formula & space group & method & antiferromagnetic ordering temperature [K] & MFA critical temperature Tc [K] & Curie–Weiss θ [K] & magnon bandwidth W [meV] & max. magnon speed [km s⁻¹] & lowest magnon velocity [km s⁻¹] \\
\hline
Zn2NiSbO6 & P2_1/m, monoclinic & r²SCAN+U & 20 & 64 & 55 & 67 & 4.4 & 0.24 \\